Compound & System & Functional & Remark & Result \\
\hline
gas-phase oxidative addition RhCp + PH3 → RhH(PH2)Cp & - & ωB97M-V//ωB97X-D3(BJ) & this method missed its lab check on transition metals' reaction enthalpies & reaction enthalpy ΔH$_{r}$ (298 K) -157.3 kJ mol⁻¹; Gibbs free energy of reaction at 100 °C and 1 bar -101.3 kJ mol⁻¹; Gibbs free energy of reaction at 200 °C and 1 bar -85.8 kJ mol⁻¹; Gibbs free energy of reaction at 300 °C and 1 bar -70.3 kJ mol⁻¹; Gibbs free energy of reaction at 400 °C and 1 bar -55.0 kJ mol⁻¹ \\
SiHCl$_{3}$(g) + Si(CH$_{3}$)$_{3}$(N(CH$_{3}$)$_{2}$)(g) → SiCl$_{3}$N(CH$_{3}$)$_{2}$(g) + SiH(CH$_{3}$)$_{3}$(g) & - & PW6B95-D3(BJ)//ωB97X-D3(BJ) & not checked against measurements & reaction enthalpy ΔH$_{r}$ (298 K) -21.0 kJ mol⁻¹ \\
gas-phase ligand exchange Ru(dmpd)2 + AlCl3 → Ru(dmpd)Cl + Al(dmpd)Cl2 & dmpd: 2,4-dimethylpentadienyl & PW6B95-D3(BJ)//ωB97X-D3(BJ) & not checked against measurements & reaction enthalpy ΔH$_{r}$ (298 K) 127.1 kJ mol⁻¹ \\
TaH$_{2}$(CH$_{3}$)Cl$_{2}$ + SiH$_{4}$ → TaH$_{3}$Cl$_{2}$ + SiH$_{3}$CH$_{3}$ (gas-phase ligand exchange) & - & PBE0-D3(BJ)//ωB97X-D3(BJ) & not checked against measurements & reaction enthalpy ΔH$_{r}$ (298 K) -1.0 kJ mol⁻¹ \\
reaction of Ga(CH$_{3}$O)$_{2}$(CH$_{3}$) with CH$_{3}$OH to form Ga(CH$_{3}$O)$_{3}$ and CH$_{4}$ in the gas phase & - & PW6B95-D3(BJ)//ωB97X-D3(BJ) & - & reaction enthalpy ΔH$_{r}$ (298 K) -51.7 kJ mol⁻¹ \\
gas-phase abstraction Ru(MeCp)2 + OH → Ru(cyclo[C(CH2)CHCHCHCH])(MeCp) + H2O & - & ωB97M-V//ωB97X-D3(BJ) & this method missed its lab check on transition metals' reaction enthalpies & reaction enthalpy ΔH$_{r}$ (298 K) -99.5 kJ mol⁻¹; Gibbs free energy of reaction at 100 °C and 1 bar -104.5 kJ mol⁻¹; Gibbs free energy of reaction at 200 °C and 1 bar -106.0 kJ mol⁻¹; Gibbs free energy of reaction at 300 °C and 1 bar -107.5 kJ mol⁻¹; Gibbs free energy of reaction at 400 °C and 1 bar -109.1 kJ mol⁻¹ \\
the gas-phase protolysis Ti(OH)3I + H2O → Ti(OH)4 + HI & - & ωB97M-V//ωB97X-D3(BJ) & this method missed its lab check on transition metals' reaction enthalpies & reaction enthalpy ΔH$_{r}$ (298 K) 17.2 kJ mol⁻¹; Gibbs free energy of reaction at 100 °C and 1 bar 18.6 kJ mol⁻¹; Gibbs free energy of reaction at 200 °C and 1 bar 18.5 kJ mol⁻¹; Gibbs free energy of reaction at 300 °C and 1 bar 18.4 kJ mol⁻¹; Gibbs free energy of reaction at 400 °C and 1 bar 18.0 kJ mol⁻¹ \\
gas-phase abstraction pathway from IrCl(CO)$_{3}$ + SiCl$_{3}$ to Ir(CO)$_{3}$ + SiCl$_{4}$ & - & CCSD(T)//ωB97X-D3(BJ) & the same calculation in ωB97M-V missed its lab check on transition metals' reaction enthalpies; strong spin-orbit coupling is left out & reaction enthalpy ΔH$_{r}$ (298 K) -66.3 kJ mol⁻¹ \\
the gas-phase protolysis Sc(CH3O)Cl2 + CH3OH → Sc(CH3O)2Cl + HCl & - & ωB97M-V//ωB97X-D3(BJ) & this method missed its lab check on transition metals' reaction enthalpies & reaction enthalpy ΔH$_{r}$ (298 K) 28.4 kJ mol⁻¹; Gibbs free energy of reaction at 100 °C and 1 bar 32.7 kJ mol⁻¹; Gibbs free energy of reaction at 200 °C and 1 bar 34.3 kJ mol⁻¹; Gibbs free energy of reaction at 300 °C and 1 bar 35.9 kJ mol⁻¹; Gibbs free energy of reaction at 400 °C and 1 bar 37.4 kJ mol⁻¹ \\
the gas-phase ligand exchange SiBr4 + SiH2Cl2 → SiHBr3 + SiHBrCl2 & - & ωB97M-V//ωB97X-D3(BJ) & not checked against measurements & reaction enthalpy ΔH$_{r}$ (298 K) -7.7 kJ mol⁻¹; Gibbs free energy of reaction at 100 °C and 1 bar -15.9 kJ mol⁻¹; Gibbs free energy of reaction at 200 °C and 1 bar -18.4 kJ mol⁻¹; Gibbs free energy of reaction at 300 °C and 1 bar -21.0 kJ mol⁻¹; Gibbs free energy of reaction at 400 °C and 1 bar -23.6 kJ mol⁻¹ \\
gas-phase oxidative addition Rh(EtCp)(CO) + SiH2Cl2 → Rh(SiH2Cl)(EtCp)Cl(CO) & - & ωB97M-V//ωB97X-D3(BJ) & this method missed its lab check on transition metals' reaction enthalpies & reaction enthalpy ΔH$_{r}$ (298 K) -151.6 kJ mol⁻¹; Gibbs free energy of reaction at 100 °C and 1 bar -80.8 kJ mol⁻¹; Gibbs free energy of reaction at 200 °C and 1 bar -61.1 kJ mol⁻¹; Gibbs free energy of reaction at 300 °C and 1 bar -41.5 kJ mol⁻¹; Gibbs free energy of reaction at 400 °C and 1 bar -21.9 kJ mol⁻¹ \\
metathesis reaction TiI4 + Ga(CH3)3 → Ti(CH3)I3 + Ga(CH3)2I in the gas phase & - & CCSD(T)//ωB97X-D3(BJ) & not checked against measurements & reaction enthalpy ΔH$_{r}$ (298 K) 7.6 kJ mol⁻¹ \\